With MACE-MPA-0 (machine-learned potential), we obtain for monoclinic CdSbSe2Cl (No. 12) a Hill shear modulus of 9.51 GPa, a Young's modulus (Voigt–Reuss–Hill average) of 23.64 GPa, a ν_VRH of 0.243, a longitudinal acoustic velocity (polycrystalline average) of 2.392 km s⁻¹, a polycrystalline shear wave velocity of 1.393 km s⁻¹ and a Debye temperature (elastic) of 149.8 K.
Calculations on tetragonal Sc2KRbP2O (No. 107) with SevenNet-l3i5 (machine-learned potential) yield a Hill shear modulus of 20.61 GPa, a Young's modulus (Voigt–Reuss–Hill average) of 49.11 GPa, a C11 of 112.7 GPa, a C12 of 51.45 GPa, a C13 of 7.69 GPa and a C33 of 12.04 GPa.
Calculations on Hg6S5Te (C2) with PET-OMat-S+D3(BJ) (machine-learned potential) yield a Hill shear modulus of 12.76 GPa, a Young's modulus (Voigt–Reuss–Hill average) of 35.35 GPa, a ν_VRH of 0.385, a longitudinal acoustic velocity (polycrystalline average) of 3.004 km s⁻¹, a polycrystalline shear wave velocity of 1.300 km s⁻¹ and a Debye temperature (elastic) of 145.2 K.
With PET-OMAD-S (machine-learned potential), we obtain for monoclinic BiYTl2S4 (No. 10) a Hill shear modulus of 24.73 GPa, a Young's modulus (Voigt–Reuss–Hill average) of 63.02 GPa, a ν_VRH of 0.274, a longitudinal acoustic velocity (polycrystalline average) of 3.429 km s⁻¹, a polycrystalline shear wave velocity of 1.912 km s⁻¹ and a Debye temperature (elastic) of 215.0 K.
With PET-OMat-S (machine-learned potential), we obtain for trigonal CuCo (No. 164) a Hill shear modulus of 68.42 GPa, a Young's modulus (Voigt–Reuss–Hill average) of 180.3 GPa, a C11 of 291.1 GPa, a C12 of 120.9 GPa, a C13 of 91.63 GPa and a C33 of 294.1 GPa.
Calculations on cubic PbCo2Fe (No. 225) with SevenNet-0 (machine-learned potential) yield a Hill shear modulus of 22.96 GPa, a Young's modulus (Voigt–Reuss–Hill average) of 65.79 GPa, a C11 of 177.4 GPa, a C12 of 155.2 GPa, a C44 of 37.14 GPa and a ν_VRH of 0.433.
Calculations on rock-salt zinc telluride with MACE-MPA-0 (machine-learned potential) yield a Hill shear modulus of 22.20 GPa, a Young's modulus (Voigt–Reuss–Hill average) of 57.59 GPa, a C11 of 80.15 GPa, a C12 of 30.82 GPa, a C44 of 20.69 GPa and a ν_VRH of 0.297. Experiment gives ZnTe (F-43m) a shear modulus of 23.5 GPa, a Young's modulus of 60 GPa (polycrystal, 298 K) and a Poisson's ratio of 0.3.
With DFT (r2SCAN), we obtain for trigonal BiCdCsBr6 (No. 149) a Hill shear modulus of 4.30 GPa, a Young's modulus (Voigt–Reuss–Hill average) of 11.57 GPa, a C11 of 23.27 GPa, a C12 of 12.68 GPa and a C13 of 9.57 GPa.
Calculations on orthorhombic CoTaSi (No. 63) with PET-OMat-S (machine-learned potential) yield a Hill shear modulus of 128.7 GPa, a Young's modulus (Voigt–Reuss–Hill average) of 324.8 GPa, a total energy with respect to the Pnma structure of 67.69 meV atom⁻¹, a ν_VRH of 0.262, a longitudinal acoustic velocity (polycrystalline average) of 5.989 km s⁻¹ and a polycrystalline shear wave velocity of 3.401 km s⁻¹.
Calculations on hexagonal Ag2Ni7 (No. 189) with EAM (force field) yield a Hill shear modulus of 14.41 GPa, a Young's modulus (Voigt–Reuss–Hill average) of 41.68 GPa, a C11 of 169.0 GPa, a C12 of 141.9 GPa, a C13 of 77.53 GPa and a C33 of 225.0 GPa.
Calculations on tetragonal NiRuTi2P2 (No. 122) with MACE-MPA-0 (machine-learned potential) yield a Hill shear modulus of 36.73 GPa, a Young's modulus (Voigt–Reuss–Hill average) of 103.0 GPa, a C11 of 222.3 GPa, a C12 of 163.8 GPa, a C13 of 148.2 GPa and a C33 of 221.2 GPa.
Calculations on monoclinic Au3Ba6Sb2As (No. 12) (C2/m-ordered) with DFT-PBEsol yield a Hill shear modulus of 19.83 GPa, a Young's modulus (Voigt–Reuss–Hill average) of 50.67 GPa, a highest Gamma-point phonon wavenumber of the calculated cell of 121.9 1/cm, a ΔE vs. Immm order of 0.459 meV atom⁻¹, a ν_VRH of 0.278 and a longitudinal acoustic velocity (polycrystalline average) of 2.938 km s⁻¹.
With PET-OMat-S (machine-learned potential), we obtain for trigonal Al2WNb3B2 (No. 156) a Hill shear modulus of 96.00 GPa, a Young's modulus (Voigt–Reuss–Hill average) of 239.5 GPa, a C11 of 262.0 GPa, a C12 of 98.80 GPa, a C13 of 107.8 GPa and a C33 of 270.9 GPa.
Calculations on TlAgCdS2 (P2/c) with PET-MAD-S 1.6 (machine-learned potential) yield a Hill shear modulus of 7.61 GPa, a Young's modulus (Voigt–Reuss–Hill average) of 20.36 GPa, a ν_VRH of 0.338, a longitudinal acoustic velocity (polycrystalline average) of 2.243 km s⁻¹, a polycrystalline shear wave velocity of 1.109 km s⁻¹ and a Debye temperature (elastic) of 124.7 K.
Calculations on rhombohedral PdBa2Te (No. 166) with MACE-MPA-0 (machine-learned potential) yield a Hill shear modulus of 15.24 GPa, a Young's modulus (Voigt–Reuss–Hill average) of 38.57 GPa, a C11 of 46.12 GPa, a C12 of 15.81 GPa, a C13 of 18.26 GPa and a C33 of 49.67 GPa.
Calculations on orthorhombic Zn2AuCuY4 (No. 25) with MACE-MPA-0 (machine-learned potential) yield a Hill shear modulus of 33.17 GPa, a Young's modulus (Voigt–Reuss–Hill average) of 85.17 GPa, a ν_VRH of 0.284, a longitudinal acoustic velocity (polycrystalline average) of 4.012 km s⁻¹, a polycrystalline shear wave velocity of 2.204 km s⁻¹ and a Debye temperature (elastic) of 258.3 K.
Calculations on rhombohedral WYN3 (No. 161) with DFT-PBEsol yield a Hill shear modulus of 51.35 GPa, a Young's modulus (Voigt–Reuss–Hill average) of 141.9 GPa, a C11 of 392.9 GPa, a C12 of 200.1 GPa and a C13 of 121.2 GPa.
With PET-OMat-S (machine-learned potential), we obtain for monoclinic Pb4PSbBr2 (No. 10) a Hill shear modulus of 13.98 GPa, a Young's modulus (Voigt–Reuss–Hill average) of 36.75 GPa, a ν_VRH of 0.315, a longitudinal acoustic velocity (polycrystalline average) of 2.669 km s⁻¹, a polycrystalline shear wave velocity of 1.388 km s⁻¹ and a Debye temperature (elastic) of 144.7 K.
With SevenNet-l3i5 (machine-learned potential), we obtain for hexagonal NiVGe (No. 187) a Hill shear modulus of 53.29 GPa, a Young's modulus (Voigt–Reuss–Hill average) of 147.6 GPa, a total energy with respect to the Pnma structure of 86.90 meV atom⁻¹, a ν_VRH of 0.385, a longitudinal acoustic velocity (polycrystalline average) of 6.036 km s⁻¹ and a polycrystalline shear wave velocity of 2.609 km s⁻¹.
With PET-OMat-S (machine-learned potential), we obtain for hexagonal PtTiSi (No. 189) a Hill shear modulus of 77.87 GPa, a Young's modulus (Voigt–Reuss–Hill average) of 204.7 GPa, a total energy with respect to the Pnma structure of 51.55 meV atom⁻¹, a ν_VRH of 0.314, a longitudinal acoustic velocity (polycrystalline average) of 5.368 km s⁻¹ and a polycrystalline shear wave velocity of 2.795 km s⁻¹.
With MACE-MPA-0 (machine-learned potential), we obtain for rhombohedral Hg2Cd3SSe4 (No. 160) a Hill shear modulus of 12.69 GPa, a Young's modulus (Voigt–Reuss–Hill average) of 34.43 GPa, a C11 of 61.78 GPa, a C12 of 31.03 GPa, a C13 of 27.05 GPa and a C33 of 66.65 GPa.
Calculations on Ba2AlNbO6 (Fm-3m) with SevenNet-0+D3(BJ) (machine-learned potential) yield a Hill shear modulus of 86.62 GPa, a Young's modulus (Voigt–Reuss–Hill average) of 219.6 GPa, a ν_VRH of 0.268, a longitudinal acoustic velocity (polycrystalline average) of 6.578 km s⁻¹, a polycrystalline shear wave velocity of 3.705 km s⁻¹ and a Debye temperature (elastic) of 523.1 K.
Calculations on orthorhombic MnMg3O4 (No. 65) with PET-OMat-S (machine-learned potential) yield a Hill shear modulus of 96.61 GPa, a Young's modulus (Voigt–Reuss–Hill average) of 236.8 GPa, a ν_VRH of 0.226, a longitudinal acoustic velocity (polycrystalline average) of 8.326 km s⁻¹, a polycrystalline shear wave velocity of 4.956 km s⁻¹ and a Debye temperature (elastic) of 755.1 K.
With EAM (force field), we obtain for tetragonal Ni9PdCo2 (No. 123) a Hill shear modulus of 73.00 GPa, a Young's modulus (Voigt–Reuss–Hill average) of 192.2 GPa, a C11 of 232.3 GPa, a C12 of 148.5 GPa, a C13 of 146.9 GPa and a C33 of 221.1 GPa.